First-principles data

With PBEsol, we obtain for In2Al3As4Sb in Imm2 a volume of 26.2 Å^3/atom.
Calculations on Ti3SnC in No. 221 with OFR2 yield a volume of 15.0 Å^3/atom.
Calculations on Mo4GeC2As in No. 187 with r2SCAN yield a volume of 13.3 Å^3/atom.
With HISS, we obtain for Zr2W2N3 in No. 12 (uniaxial [100] strain of +0.8%) a volume of 12.2 Å^3/atom.
Calculations on Mg5NiIn in No. 123 with PBEsol yield a volume of 20.2 Å^3/atom.
Calculations on Ge2Bi2Te5 in Cm (+1.6% biaxial strain in the (100) plane) with r2SCAN yield a volume of 34.2 Å^3/atom.
Calculations on PtZr3S6Se2 in No. 166 (uniaxial [0001] strain of +0.8%) with PET-OMat-S (machine-learned potential) yield a volume of 23.6 Å^3/atom.
With PET-OMat-S+D3(BJ) (machine-learned potential), we obtain for WMo3S4Se2Te2 in P3m1 (P3m1 order with 4% unlike pairs) a volume of 19.5 Å^3/atom.
With HISS, we obtain for BaNiPb2 in No. 63 a volume of 27.8 Å^3/atom.
With PBEsol, we obtain for CoAuSn in I4/mmm a volume of 16.7 Å^3/atom.
With HSE06, we obtain for Ba5Sb2OSe in P4/mmm a volume of 37.1 Å^3/atom.
With PBEsol, we obtain for V4CuTe8 in F-43m a volume of 23.8 Å^3/atom.